Calculated properties

[r2SCAN] Au8InSi2 [C2/m]: 5d-projected local density of states at the Fermi level per eV per gold atom = 0.094, 5s-projected local density of states at the Fermi level per eV per indium atom = 0.10, 5p-projected local density of states at the Fermi level per eV per indium atom = 0.38, 3p-projected local density of states at the Fermi level per eV per silicon atom = 0.42
[r2SCAN] SrCoGa₅ [P4/mmm, no. 123]: 4d-projected local density of states at the Fermi level per eV per strontium atom = 0.34, 3d-projected local density of states at the Fermi level per eV per cobalt atom = 0.66, 4s-projected local density of states at the Fermi level per eV per gallium atom = 0.034, 4p-projected local density of states at the Fermi level per eV per gallium atom = 0.22
[r2SCAN] Sr₂SnGe₂ [P4/mbm, no. 127]: 4d-projected local density of states at the Fermi level per eV per strontium atom = 0.26, 5s-projected local density of states at the Fermi level per eV per tin atom = 0.13, 5p-projected local density of states at the Fermi level per eV per tin atom = 0.29, 4s-projected local density of states at the Fermi level per eV per germanium atom = 0.049, 4p-projected local density of states at the Fermi level per eV per germanium atom = 0.51
[r2SCAN] Y₅Sc₃S₈ [R3̄m, no. 166]: 4d-projected local density of states at the Fermi level per eV per yttrium atom = 0.71, 3d-projected local density of states at the Fermi level per eV per scandium atom = 1.09, 3p-projected local density of states at the Fermi level per eV per sulfur atom = 0.076
[r2SCAN] TmMn₂ [P6₃/mmc, no. 194]: 5d-projected local density of states at the Fermi level per eV per thulium atom = 0.70, 3d-projected local density of states at the Fermi level per eV per manganese atom = 0.52
[r2SCAN] BaCu₄S₄ [I4/m, no. 87]: 5d-projected local density of states at the Fermi level per eV per barium atom = 0.083, 3d-projected local density of states at the Fermi level per eV per copper atom = 0.53, 3p-projected local density of states at the Fermi level per eV per sulfur atom = 0.60
[r2SCAN] TiVRu [P3m1, no. 156]: 3d-projected local density of states at the Fermi level per eV per titanium atom = 0.65, 3d-projected local density of states at the Fermi level per eV per vanadium atom = 1.02, 4d-projected local density of states at the Fermi level per eV per ruthenium atom = 0.28
[r2SCAN] La₂VZnN [P4/mmm, no. 123]: 5d-projected local density of states at the Fermi level per eV per lanthanum atom = 0.72, 4f-projected local density of states at the Fermi level per eV per lanthanum atom = 0.079, 3d-projected local density of states at the Fermi level per eV per vanadium atom = 0.39, 3d-projected local density of states at the Fermi level per eV per zinc atom = 0.015, 2p-projected local density of states at the Fermi level per eV per nitrogen atom = 0.029
[r2SCAN] HfZrPd2 [P4/mmm]: 5d-projected local density of states at the Fermi level per eV per hafnium atom = 1.14, 4d-projected local density of states at the Fermi level per eV per zirconium atom = 1.46, 4d-projected local density of states at the Fermi level per eV per palladium atom = 0.32
[r2SCAN+U] Ca3LaMn4O12 [Pm]: 3d-projected local density of states at the Fermi level per eV per calcium atom = 0.005, 5d-projected local density of states at the Fermi level per eV per lanthanum atom = 0.006, 4f-projected local density of states at the Fermi level per eV per lanthanum atom = 0.002, 3d-projected local density of states at the Fermi level per eV per manganese atom = 0.31, 2p-projected local density of states at the Fermi level per eV per oxygen atom = 0.066
[r2SCAN] Sr₂Cu₄GeAs₃ [P4̄m2, no. 115]: 4d-projected local density of states at the Fermi level per eV per strontium atom = 0.18, 3d-projected local density of states at the Fermi level per eV per copper atom = 0.18, 4s-projected local density of states at the Fermi level per eV per germanium atom = 0.025, 4p-projected local density of states at the Fermi level per eV per germanium atom = 0.47, 4s-projected local density of states at the Fermi level per eV per arsenic atom = 0.021, 4p-projected local density of states at the Fermi level per eV per arsenic atom = 0.44
[r2SCAN] MgZn11Ga [C2/m]: 3d-projected local density of states at the Fermi level per eV per zinc atom = 0.007, 4s-projected local density of states at the Fermi level per eV per gallium atom = 0.059, 4p-projected local density of states at the Fermi level per eV per gallium atom = 0.28
[r2SCAN] Hf6PdGe2 [P-62m]: 5d-projected local density of states at the Fermi level per eV per hafnium atom = 0.84, 4d-projected local density of states at the Fermi level per eV per palladium atom = 0.15, 4s-projected local density of states at the Fermi level per eV per germanium atom = 0.008, 4p-projected local density of states at the Fermi level per eV per germanium atom = 0.26
[r2SCAN] Hf₃Zr₃FeGa₂ [P6̄2m, no. 189]: 5d-projected local density of states at the Fermi level per eV per hafnium atom = 1.06, 4d-projected local density of states at the Fermi level per eV per zirconium atom = 1.32, 3d-projected local density of states at the Fermi level per eV per iron atom = 0.86, 4s-projected local density of states at the Fermi level per eV per gallium atom = 0.023, 4p-projected local density of states at the Fermi level per eV per gallium atom = 0.36
[r2SCAN] TiNbC₂ [R3̄m, no. 166]: 3d-projected local density of states at the Fermi level per eV per titanium atom = 0.38, 4d-projected local density of states at the Fermi level per eV per niobium atom = 0.47, 2p-projected local density of states at the Fermi level per eV per carbon atom = 0.16
[r2SCAN] Sc3CoB7 [Cmcm]: 3d-projected local density of states at the Fermi level per eV per scandium atom = 0.58, 3d-projected local density of states at the Fermi level per eV per cobalt atom = 0.97, 2p-projected local density of states at the Fermi level per eV per boron atom = 0.12
[r2SCAN] bilayer calcium ruthenate (Ca₃Ru₂O₇) [P2/c, no. 13]: 3d-projected local density of states at the Fermi level per eV per calcium atom = 0.029, 4d-projected local density of states at the Fermi level per eV per ruthenium atom = 1.09, 2p-projected local density of states at the Fermi level per eV per oxygen atom = 0.14
[r2SCAN] Y2Au4GaAl3 [P-4m2]: 4d-projected local density of states at the Fermi level per eV per yttrium atom = 0.82, 5d-projected local density of states at the Fermi level per eV per gold atom = 0.091, 4s-projected local density of states at the Fermi level per eV per gallium atom = 0.023, 4p-projected local density of states at the Fermi level per eV per gallium atom = 0.26, 3p-projected local density of states at the Fermi level per eV per aluminum atom = 0.38
[r2SCAN] La2Ni3AgGa4 [P-4m2]: 5d-projected local density of states at the Fermi level per eV per lanthanum atom = 0.90, 4f-projected local density of states at the Fermi level per eV per lanthanum atom = 0.088, 3d-projected local density of states at the Fermi level per eV per nickel atom = 0.64, 4d-projected local density of states at the Fermi level per eV per silver atom = 0.097, 4s-projected local density of states at the Fermi level per eV per gallium atom = 0.048, 4p-projected local density of states at the Fermi level per eV per gallium atom = 0.65
[r2SCAN] Ag2Zn2Ga3 [C2/m]: 4d-projected local density of states at the Fermi level per eV per silver atom = 0.056, 3d-projected local density of states at the Fermi level per eV per zinc atom = 0.008, 4s-projected local density of states at the Fermi level per eV per gallium atom = 0.077, 4p-projected local density of states at the Fermi level per eV per gallium atom = 0.34
[r2SCAN] Sc₂Pd₂Ge [C2/c, no. 15]: 3d-projected local density of states at the Fermi level per eV per scandium atom = 0.60, 4d-projected local density of states at the Fermi level per eV per palladium atom = 0.12, 4s-projected local density of states at the Fermi level per eV per germanium atom = 0.013, 4p-projected local density of states at the Fermi level per eV per germanium atom = 0.28
[r2SCAN] YTh₂P₃ [Immm, no. 71]: 4d-projected local density of states at the Fermi level per eV per yttrium atom = 0.46, 6d-projected local density of states at the Fermi level per eV per thorium atom = 0.60, 5f-projected local density of states at the Fermi level per eV per thorium atom = 0.30, 3p-projected local density of states at the Fermi level per eV per phosphorus atom = 0.086
[r2SCAN+rVV10] CoZnSb₆ [C2/m, no. 12]: 3d-projected local density of states at the Fermi level per eV per cobalt atom = 0.54, 3d-projected local density of states at the Fermi level per eV per zinc atom = 0.035, 5s-projected local density of states at the Fermi level per eV per antimony atom = 0.041, 5p-projected local density of states at the Fermi level per eV per antimony atom = 0.34
[r2SCAN] Hf2CoGa3 [Cm]: 5d-projected local density of states at the Fermi level per eV per hafnium atom = 0.59, 3d-projected local density of states at the Fermi level per eV per cobalt atom = 0.77, 4s-projected local density of states at the Fermi level per eV per gallium atom = 0.016, 4p-projected local density of states at the Fermi level per eV per gallium atom = 0.15